Computed values

[r2SCAN] YInTeO6 (P-31c): theoretical band gap E_g = 3.60 eV